DFT results

Formula, Symmetry, Theory, Remark, Ratio of bulk to shear moduli (K/G), P-wave velocity VP [km s⁻¹], S-wave velocity VS [km s⁻¹], Mean sound velocity vm [km s⁻¹], Debye temperature (ΘD) [K], Minimum phonon thermal conductivity [W/m·K], observed
Co3B, #63, r²SCAN, "metallic, and in good metals electrons carry most of the heat", 2.27, 6.76, 3.56, 3.98, 566, 1.8, "Co3B (Pnma): Debye temperature 345 K (calorimetric, low-temperature specific heat)"
Ag6GeO4(SeO4), #141, r²SCAN, -, 3.44, 3.98, 1.82, 2.06, 252, 0.72, -
Ca2Rh3As2, #12, r²SCAN, "metallic, and in good metals electrons carry most of the heat", 2.16, 4.31, 2.30, 2.57, 289, 0.71, -
Cr2Ni3Rh4, #12, r²SCAN, "metallic, and in good metals electrons carry most of the heat", 1.79, 5.88, 3.33, 3.70, 473, 1.3, -
Ag2AuF, #160, r²SCAN, "metallic, and in good metals electrons carry most of the heat", 4.80, 3.51, 1.42, 1.61, 192, 0.57, -
OsSbTe, #14, r²SCAN, -, 1.47, 4.82, 2.88, 3.19, 336, 0.74, -
Cu3NbTeSe3, R3m, r²SCAN, -, 1.52, 3.53, 2.09, 2.32, 240, 0.52, -
MnGeSe3, #11, r2SCAN+rVV10, "metallic, and in good metals electrons carry most of the heat", 1.94, 3.42, 1.89, 2.10, 224, 0.51, -
skutterudite CeRu4As12, -, r²SCAN, "metallic, and in good metals electrons carry most of the heat", 1.54, 5.76, 3.40, 3.76, 426, 1.0, -
TaCoRuGa, #216, r²SCAN, "metallic, and in good metals electrons carry most of the heat", 2.56, 5.35, 2.71, 3.04, 376, 1.0, -
Sr2Pt2Sn3, C2/m, r²SCAN, "metallic, and in good metals electrons carry most of the heat", 2.38, 3.39, 1.76, 1.97, 200, 0.45, -
FeZr2S4, #8, r²SCAN, -, 1.97, 5.17, 2.85, 3.17, 348, 0.82, -
Tb3O2(SeO3)2Cl, #62, r²SCAN, -, 2.21, 4.54, 2.41, 2.69, 320, 0.83, -
weberite (Na2MgAlF7), -, r²SCAN, -, 1.58, 6.64, 3.89, 4.31, 567, 1.6, -
Sc4Hf3ZrN8, #166, r²SCAN, "metallic, and in good metals electrons carry most of the heat", 1.33, 7.65, 4.69, 5.18, 683, 1.9, -
Ta2SeS2, #11, r²SCAN, "metallic, and in good metals electrons carry most of the heat", 1.73, 4.19, 2.39, 2.66, 297, 0.70, -
Lu2CoB6, #55, r²SCAN, "metallic, and in good metals electrons carry most of the heat", 1.10, 6.95, 4.46, 4.90, 682, 1.9, -
Zr4CuAu, #123, r²SCAN, "metallic, and in good metals electrons carry most of the heat", 2.56, 4.62, 2.34, 2.62, 287, 0.70, -
BaIn6Sn, #123, r²SCAN, "metallic, and in good metals electrons carry most of the heat", 3.19, 2.96, 1.39, 1.57, 150, 0.33, -
ScCoRu2C, #123, r²SCAN, "metallic, and in good metals electrons carry most of the heat", 1.77, 6.84, 3.88, 4.31, 551, 1.5, -
Mg3Ir3Si8, #216, r²SCAN, "metallic, and in good metals electrons carry most of the heat", 2.28, 5.86, 3.08, 3.45, 406, 1.0, -
CaLaCu2O5, P4/mmm, r²SCAN, -, 1.82, 6.42, 3.61, 4.02, 531, 1.5, -
Cs2(N3)I, #127, r2SCAN+rVV10, -, 1.86, 2.70, 1.51, 1.68, 162, 0.34, -
MgVP2O7, #5, r2SCAN+U, -, 1.86, 8.10, 4.54, 5.05, 677, 1.9, -